DFT results

Formula & Space group & System & lab value & Functional & Remark & Heat of formation [eV/atom] \\
\hline
AlHgInO2Se2 & No. 5 & - & - & SevenNet-l3i5 (machine-learned potential) & - & -1.0 \\
BaHf3O6 & No. 123 & - & - & r2SCAN & doubtful: it includes the strain energy of another functional's geometry & -3.0 \\
Ag4O4PbSr & No. 5 & - & - & r2SCAN & doubtful: it includes the strain energy of another functional's geometry & -0.9 \\
GaIn2S4 & No. 156 & - & - & PBE+D3(BJ) & - & -0.6 \\
Ga2O5Si & No. 62 & - & - & PBEsol & doubtful: it includes the strain energy of another functional's geometry & -2.2 \\
TlSe-type InTe2Tl & - & - & - & PBEsol & - & -0.1 \\
15R-silicon carbide & - & - & formation enthalpy -65.6 kJ/mol, or -0.34 eV/atom (15R, 298 K) & RPBE & - & -0.3 \\
GeSiV2Zr2 & No. 99 & - & - & PET-OMat-S (machine-learned potential) & - & -0.7 \\
HgMgSe2 & No. 160 & - & - & LDA & - & -0.7 \\
magnesium zirconate (MgZrO3) & No. 140 & - & - & SCAN & doubtful: it includes the strain energy of another functional's geometry & -3.1 \\
CoCuSc2V2 & No. 123 & - & - & PBEsol & - & 0.0 \\
lithium niobite (LiNbO2) & No. 164 & - & - & SevenNet-l3i5 (machine-learned potential) & - & -1.9 \\
CoNi2Si6 & No. 164 & - & - & LDA & doubtful: it includes the strain energy of another functional's geometry & -0.5 \\
GaLa2NiSb4 & No. 115 & - & - & PBE & - & -0.7 \\
lanthanum nickel carbide (LaNiC2) & No. 38 & - & - & r2SCAN & doubtful: it includes the strain energy of another functional's geometry & -0.4 \\
AlCoNi & No. 216 & - & - & r2SCAN & - & 0.1 \\
V2NbN3 & P-3m1 & - & - & SevenNet-l3i5 (machine-learned potential) & - & -1.0 \\
LaSc2N3 & P-3m1 & - & - & PBEsol & - & -1.7 \\
BN3Sc2 & No. 164 & - & - & PBE & - & -0.7 \\
PtTe4W & No. 10 & - & - & PET-OMat-S (machine-learned potential) & doubtful: it includes the strain energy of another functional's geometry & 0.0 \\
Al5PSb4 & No. 160 & - & - & SCAN & doubtful: it includes the strain energy of another functional's geometry & -0.3 \\
Co4TaW & No. 216 & moments aligned ferromagnetically & - & PBE & - & -0.1 \\
Zr2VMo3 & P63/mmc & - & - & PBE & - & -0.1 \\
GeS2Se2Sn & No. 6 & - & - & PET-OMAD-S+D3(BJ) (machine-learned potential) & - & -0.4 \\